Simulation summary

harmonic transition-state theory on optB88-vdW//rev-vdW-DF2 predicts that the decomposition of surface-bound CH₂C to surface-bound CHC and hydrogen adatom on Ir(211) (remark: the same calculation in rev-vdW-DF2 missed its lab check on barriers) has a log10(kf/s⁻¹) at 200 °C of 9.9, a log10(kf/s⁻¹) at 300 °C of 10.4, a log10(kf/s⁻¹) at 400 °C of 10.8 and a log10 of the reverse rate constant in s⁻¹ at 300 °C, per site at unit coverages of 5.1.
PBE0-D3(BJ)//ωB97X-D3(BJ) predicts that the gas-phase dissociation Ga(NEt2)3 → Ga(NEt2)2 + NEt2 (remark: not checked against measurements) has a bond dissociation energy at 0 K of 2.98 eV.
ωB97M-V//ωB97X-D3(BJ) gives gaseous VBr (name: vanadium monobromide) (remark: a ground state's spin is unsure) an E(anion, optimized) − E(anion, neutral geometry) of -0.05 eV.
PW6B95-D3(BJ)//ωB97X-D3(BJ) predicts that gas-phase silyl group transfer between RhCl(PF₃)₂ and SiH₂Cl₂ producing Rh(SiHCl₂)(PF₃)₂ and HCl (remark: not checked against measurements) has a ΔHTS (298 K, singlet, step 1 of 2, vs. separated reactants) of -82.5 kJ mol⁻¹.
rev-vdW-DF2//r2SCAN+rVV10 predicts that the reaction Ru(tmm)(CO)3 → C7H5O3Ru* + H* (by C-H scission; Ru(tmm)(CO)3 = tricarbonyl(trimethylenemethane)ruthenium) at a full inhibitor layer of butanethiol (bound by BuSH → C4H9S* + ½ H2; 5.4 per nm²), less one molecule per cell, on bare Pt(111) (1.67 nm² cell) (remark: not checked against measurements) has an adsorbed-product state energy with respect to the isolated reactants of 0.66 eV.
r²SCAN gives a C interstitial defect adjacent to a substitutional Sn atom (Cᵢ–Sn_Si) in diamond cubic silicon (charge +1, Cs symmetry, local vibrational mode: the 2nd highest of 2) a fractional contribution of the defect's carbon atom to the kinetic energy of the mode of 0.72, a fraction of the mode's kinetic energy on a Si atom 1.78 Å from the defect's C atom of 0.18, a fraction of the mode's kinetic energy on a Si atom 1.83 Å from the defect's C atom of 0.08 and an angular deviation from ⟨111⟩ of the motion of the carbon atom in the defect of 26 degrees.
ωB97M-V//ωB97X-D3(BJ) gives O⁻ formation from gas-phase RuOCl⁻ by neutral loss of RuCl (remark: not checked against measurements; unsure, as CCSD(T) disagrees) a dissociation energy at 0 K of 5.41 eV.
r²SCAN gives wurtzite Al0.67Sc0.33N with Zn on 12.5% of the cation sites and compensating vacancies on 4.17% of the N sites (stress-free, one quasi-random Al26Sc16Zn6N46 cell) (remark: the same calculation in r2SCAN+rVV10 missed its lab check) an electromechanical coupling factor kt² of 20.2 %.
harmonic transition-state theory on r2SCAN+rVV10//rev-vdW-DF2 gives the reaction Ru(dmbd)* + O* → Ru* + CH3C(CH2)C(CH2)(CH3)O* on Ru(0001) (dmbd: 2,3-dimethylbutadiene) (remark: the same calculation in rev-vdW-DF2 missed its lab check on barriers; the saddle is only one stage's, and another may be higher; DFT didn't follow the whole path) a log10 of the forward rate constant in s⁻¹ at 200 °C, per site at unit coverages of -16.5, a log10 of the forward rate constant in s⁻¹ at 300 °C, per site at unit coverages of -11.7, a log10 of the forward rate constant in s⁻¹ at 400 °C, per site at unit coverages of -8.2 and a log10 of the reverse rate constant in s⁻¹ at 300 °C, per site at unit coverages of 0.3.
HSE06 on r2SCAN geometries gives 3C-SiC (space group F-43m) doped with 3.0×10²¹ cm⁻³ Sb occupying 6.25% of the Si sites (neutral dopants in a periodic supercell, undoped r2SCAN lattice parameters, without SOC) (remark: this method missed its lab check) a theoretical dopant-induced band-gap change ΔEg between host-derived band edges of -0.116 eV.
r²SCAN gives an O atom (bonded to 2 In and 1 Ga; 3.03 Å from the defect) at interstitial H (charge -1; as a hydroxyl; nearest metals Zn at 2.4 Å, In at 2.5 Å, In at 2.5 Å, In at 2.6 Å and Ga at 2.9 Å) in underdense amorphous InGaZnO₄ of density 5.53 g/cm³ (remark: such values missed their lab check; a learned potential made the glass; it may ionize in a larger cell; metals trap two of the electrons, and in HSE06 such forms are almost never as stable as charge +1) a ¹⁷O quadrupole coupling C_Q (eQV_zz/h) of 6.84 MHz and a η (EFG) of 0.31.
DD-PBE0 on HSE06 geometries gives a substitutional Ti impurity at the Zr site (TiZr) in baddeleyite (zirconium oxide) (charge -2, spin 1, about C1 symmetry, nucleus: Zr with 7 O at 1.98 to 2.32 Å, 3.93 Å from the atom with the most spin) (remark: hardly checked against measurements for such a metal; the isotropic part lacks core polarization) a ⁹¹Zr dipolar hyperfine term T (A∥ = a_iso + 2T) of 0.40 MHz.
rev-vdW-DF2 on r2SCAN+rVV10 geometries predicts that one HF molecule on free-standing graphene with a six-atom hole (one ring) whose 6 rim atoms are replaced by N (remark: r2SCAN+rVV10 missed its lab check on the few such cases measured; partly strain, at r2SCAN+rVV10's lattice constant; only a gas that has settled in a well meets a barrier) has a ΔE (free gas → permeation TS) of -0.091 eV.
B3LYP-D4/C-PCM with no outer waters predicts that the uncharged aqueous species [HfBr(OH)₃(H₂O)₂] (dist. oct., spin mult. 1) has a bond distance between Hf and Br of 2.750 Å, a shortest Hf–OH bond length of 1.992 Å, a maximum Hf–OH bond distance of 2.000 Å and a Hf–OH2 bond length of 2.327 Å.
r2SCAN on r2SCAN+rVV10 geometries predicts that the V_O–Y_Hf defect associate at the (011) wall between head-to-tail 90° domains in polar Pca2₁ HfO₂ (a twin that exchanges b and c, by the operation (a,c,b), charge +1, defect at (0, 0, 0) and (0.25, -0.25, -0.25) of the non-polar parent's cell, 3-fold O site, one defect per 74 Å² of wall) (remark: not checked against measurements; the periodic cell distorts the wall's potential step; uncorrected for its images' field, which can attract the wall) has an absolute value of the defect energy difference between the two domains of 0.001 eV.
r²SCAN gives cerium(IV) oxide in Fm3̄m, #225 (cubic fluorite phase, [111] tensile loading, zero lateral and shear stresses) a tensile stress (true) at 1% extension of 1.46 GPa, a tensile stress (true) at 2.5% extension of 3.49 GPa, a tensile stress (true) at 5% extension of 6.40 GPa, a tensile stress (true) at 7.5% extension of 8.62 GPa, a tensile stress (true) at 10% extension of 10.2 GPa and a tensile stress (true) at 12.5% extension of 11.1 GPa.
r2SCAN (VASP) gives θ-TaN in P-6m2 (remark: not checked against measurements) a combined area of the spin-up and spin-down Fermi surfaces of 1.09 Å⁻², a ⟨vF⟩ of 4.38 ×10⁵ m/s and a density of states at the Fermi level of 0.0250 states/(eV atom).
HSE gives a titanium–oxygen divacancy (VTi–VO) in rutile titania in P4₂/mnm, #136 (charge -1, spin 1/2, about C1 symmetry, nucleus: Ti with 6 O at 1.88 to 2.01 Å, 2.01 Å from the atom with the most spin) (remark: this charge is never the stable one) a ⁴⁷Ti isotropic hyperfine coupling constant of 3.68 MHz, an anisotropic HFCC b(⁴⁷Ti) in A∥ = A_iso + 2b of -0.20 MHz, a ⁴⁷Ti QCC of 17.1 MHz, a quadrupole asymmetry parameter of 0.48, a Voronoi spin population of the atom of -0.029 electrons and an atomic s spin population ρs (PAW sphere) of -0.002 electrons.
r2SCAN+rVV10 predicts that the reaction NH2* + BuPO3H2 → O2P(OH)Bu* + NH3 (BuPO3H2 = butylphosphonic acid) on NH₂/NH₃-terminated AlN(0001), with NH₂ on 3/4 and NH₃ on 1/4 of the topmost Al atoms (simulation cell cross-section 1.00 nm²) (remark: this method missed its lab check on barriers; a higher saddle may lie on the way; the polar slab has an unscreened field) has an ETS − EIS, with the adsorbed state as initial state (IS) of 2.91 eV and a transition-state energy relative to the separated reactants of 1.83 eV.
r2SCAN on HSE06 geometries gives an O self-interstitial (Oᵢ) in cassiterite (stannic oxide) (spin-1/2 center with charge +1 and roughly C1 symmetry) a combined contribution of all oxygen atoms to the net spin magnetisation of 1.00 electrons and a combined contribution of all tin atoms to the net spin magnetisation of 0.00 electrons.
r2SCAN+rVV10 gives wurtzite-type GaN with magnesium substituted on 16.7% and germanium on 16.7% of the cation sites (fully relaxed, single Ga₃₂Mg₈Ge₈N₄₈ SQS, single domain) a clamped-ion piezoelectric stress constant e33 of -0.74 C/m², an e33 − e33^(0), with e33^(0) the clamped-ion term of 1.62 C/m² and a frozen-ion elastic constant C33 of 438 GPa.
B2GP-PLYP-D3(BJ)//ωB97X-D3(BJ) gives the gas-phase dissociative electron attachment e⁻ + SeMe(SiH3) → SeMe + SiH3⁻ (remark: not checked against measurements) a 0 K thermochemical threshold energy of 1.85 eV.
transition-state theory on optB88-vdW//r2SCAN+rVV10 gives the reaction [C6H4N3]* + Ru(EtCp)2 → EtCp* + [C6H4N3]Ru(EtCp) (Ru(EtCp)2 = bis(ethylcyclopentadienyl)ruthenium) at a full inhibitor layer of benzotriazole (bound by benzotriazole + OH* → C6H4N3* + H2O; 2.1 per nm²), less one molecule per cell, on amorphous SiO₂ surface bearing 4.1 OH groups per nm² (1.45 nm² surface unit cell, gas-phase pressure of 10 Pa) (remark: not checked against measurements; from a constrained structure, not a true saddle; one patch of a glass that a learned potential made; the reference layer relaxed to a lower form; the separated products may be too high; the slab has a lower form; with estimated vibrations) a log₁₀ of the net reaction rate per surface site (s⁻¹) at 150 °C, side reactions ignored of -27.0, a log₁₀ of the net reaction rate per surface site (s⁻¹) at 250 °C, side reactions ignored of -21.2 and a log₁₀ of the net reaction rate per surface site (s⁻¹) at 350 °C, side reactions ignored of -17.3.
PBE0-D3(BJ)//ωB97X-D3(BJ) gives the gas-phase ion-pair formation e⁻ + Ir(NMe2)3 → Ir(NMe2)2⁺ + NMe2⁻ + e⁻ (remark: not checked against measurements; a ground state's spin is unsure) a 0 K thermochemical threshold energy of 9.52 eV.